According to r2SCAN+rVV10, the etch step (*Ge)2(*GeH)Ge(NH2) + HF(g) → (*Ge)2GeF(NH2) + *GeH2 (HF breaking the Ge-Ge dimer bond) on H-terminated Ge(100)-(2×1) (one H per dimer atom) (1.28 nm² cell) has a dipole change Δμ per cell along the outward surface normal (TS minus starting surface) of -0.15 e Å, a net charge on the reacting F atom at the transition state from Hirshfeld population analysis of -0.19 e, a net charge on the reacting H atom at the transition state from Hirshfeld population analysis of 0.07 e and a dipole change Δμ per cell along the outward surface normal (adsorbed-product state minus starting surface) of -0.13 e Å.

According to HSE06, mercury replacing titanium in rutile TiO₂ (charge -1, spin 1/2, about Ci symmetry, nucleus: O with 2 Ti at 1.93 to 1.94 Å and 1 Hg at 2.13 Å, 2.13 Å from the atom with the most spin, mean of 2 alike) (remark: this charge is never the stable one) has a p-orbital spin population in the atom's PAW sphere of 0.196 electrons.

At the r²SCAN level, an O atom (bonded to 1 In and 3 Zn; 3.17 Å from the defect) at an O vacancy (charge +2; the missing O was bonded to 2 In and 2 Zn; nearest metals In at 2.4 Å, In at 2.5 Å, Zn at 2.5 Å, Zn at 2.9 Å and Zn at 2.9 Å) in amorphous In-Zn oxide (In:Zn = 1:3) (remark: not checked against measurements; a learned potential made the glass; without the cell's charged background, about 0.2 eV higher per unit of positive charge; with the core hole its sign may differ) shows an O 1s binding energy shift in the initial-state approximation, relative to the O mean in the pristine film of 0.81 eV and an O 1s binding energy shift without final-state effects, relative to the same atom in the absence of the defect of 0.33 eV.

At the rev-vdW-DF2 level, adsorbed HCOOH on Mo(110) (cyclopentadienyl precoverage 2.3 nm⁻²) (1.75 nm² cell) (remark: this method missed its lab check on clean surfaces; the clean surface's cell may differ in width) shows a change in adsorbate binding energy from the clean surface (positive = weakened, negative = strengthened) of 0.02 eV.

According to PW6B95-D3(BJ)//ωB97X-D3(BJ), gas-phase protolytic ligand exchange between PtCl₂(CO)₂ and CH₃C(O)OH forming Pt(CH₃C(O)O)Cl(CO)₂ and HCl (remark: the same calculation in ωB97M-V missed its lab check on activation energies; a run didn't converge) has a H(TS) − ΣH(isolated starting reactants) at 298 K for step 2 of 2 on the singlet path of 23.7 kJ/mol.

According to r2SCAN+rVV10, one Re atom on free-standing monolayer 1H-MoTe2 with two Te vacancies, one in each face and as close as they can be (where it lands, in a periodic sheet of 61 atoms) has a HOMO energy relative to the vacuum level on the atom's side of -4.76 eV and an absolute LUMO level on the vacuum scale, atom side of -4.20 eV.

According to r2SCAN ΔSCF on r2SCAN+rVV10 geometries, an O atom (in CHO2; bonded to C, and to Zn of the surface; one of 2 alike) of the adsorbed product of the step OH* + HCOOH → O2CH* + H2O on ZnO(0001) (wurtzite, hydroxylated, 5.6 bridging OH/nm²) (coverage 0.92 per nm²) (remark: the slab has an unscreened polarization field; the product may have lower forms) has a final-state relaxation term in BE(O 1s) − BE(substrate O 1s) of 1.29 eV.

At the r²SCAN level, hafnium replacing gallium next to iron replacing gallium in monoclinic Ga₂O₃ (in its lowest form at each charge) (remark: the supercell may bias an open shell's anisotropy; not checked against measurements) shows a lowest eigenvalue of the elastic dipole tensor in charge state +1, with the Fermi level at the VBM (positive for lattice expansion) of 9.6 eV, a middle principal elastic dipole moment at charge +1, Fermi level at VBM (sign convention: positive expands the crystal) of 11.3 eV and a P_max(q = +1, EF = E_VBM), largest eigenvalue of the elastic dipole tensor (positive = expansion) of 11.8 eV.

According to r2SCAN+rVV10, α-In₂Se₃-prototype monolayer AlInSSe₂ (top to bottom Se-In-S-Al-Se) (relaxed from a polar start, fourfold metal below and sixfold above) (remark: not checked against measurements) has a height difference h between the uppermost and lowermost atomic planes of 6.24 Å, a height of the central anion layer above the metals' mean position of 0.261 Å, an out-of-plane polarization P_2D (positive upward) of -14.38 pC/m and an electrostatic potential step ΔV (upper minus lower vacuum) of -1.624 V.

According to PBEsol, amorphous-phase Ta₇₂Si₁₈C₁₀ (melt-quenched) (remark: a learned potential made the glass) has a density of states at the Fermi level of 0.60 states/(eV atom).

According to LAK on r2SCAN geometries, an O atom (neighbours In at 2.12 Å (which has 5 O), In at 2.13 Å (5 O), In at 2.27 Å (4 O); 4.45 Å from the defect) at an O vacancy holding one H (charge 0; as H on metal; the missing O was bonded to 1 In and 3 Zn; nearest metals Zn at 1.8 Å, Zn at 2.3 Å, Zn at 2.3 Å, In at 3.1 Å and Zn at 3.6 Å) in non-crystalline In–Ga–Zn oxide with [In]:[Ga]:[Zn] = 2:1:2 (remark: not checked against measurements; a learned potential made the glass; this form is never the stable one in HSE06) has an isotropic ¹⁷O hyperfine constant a_iso of -66.8 MHz, a smallest-magnitude principal value of the ¹⁷O hyperfine tensor of -54.4 MHz, a ¹⁷O hyperfine coupling Ayy (intermediate-magnitude principal value) of -54.5 MHz and a ¹⁷O hyperfine tensor eigenvalue of greatest magnitude of -91.4 MHz.

According to RPBE//r2SCAN+rVV10, the reaction HF(g) → F(surface) + 1/2 H2(g) on F/Au(111) with 3.4 F atoms nm⁻² adsorbed on the originally clean surface (0.87 nm² cell) (remark: r2SCAN+rVV10 missed its lab check) has a ΔEr averaged over coverage from 0 to this value of 1.39 eV.